Computed values

compound; space group; functional; result
YSbBr6; C2, no. 5; r2SCAN+rVV10; "mean Bader charge (Y) 2.08 e; mean Bader charge (Sb) 1.43 e; mean Bader charge (Br) -0.58 e"
Fe5Co2; I4/mmm, no. 139; r2SCAN; "magnetisation 2.49 T; spin polarisation at Fermi level -38 %"
NiPtSbO6; P4_2nm, no. 102; r2SCAN+U; "shear modulus 90.3 GPa; Young's modulus 237 GPa; Poisson ratio 0.31; density 7.98 g/cm³; hydrostatic bulk modulus 208 GPa; universal anisotropy index 2.0"
SrAg2Zn; Pnma, no. 62; r2SCAN; "electrons per atom (filled shells, Ag 4d) 9.9; band centre from the Fermi level (filled shells, Ag 4d) -4.99 eV; electrons per atom (filled shells, Zn 3d) 10; band centre from the Fermi level (filled shells, Zn 3d) -7.51 eV"
C16H14N2O5; P-1, no. 2; r2SCAN+rVV10; volume 9.2 Å³/atom
Zr4In2CO; P-3m1, no. 164; r2SCAN; "reflectance (450 nm) 52 %; reflectance (550 nm) 55 %; reflectance (633 nm) 51 %; reflectance (650 nm) 52 %"
CoRu4Ga5; P4/mmm, no. 123; r2SCAN; resistivity times mean free path along worst axis 13.4 ×10⁻¹⁶ Ω m²
Zr3Ir2PdZn2Al; Amm2, no. 38; r2SCAN; "elastic constant (C11) 159 GPa; elastic constant (C12) 145 GPa; elastic constant (C13) 151 GPa; elastic constant (C22) 237 GPa; elastic constant (C23) 114 GPa; elastic constant (C33) 229 GPa"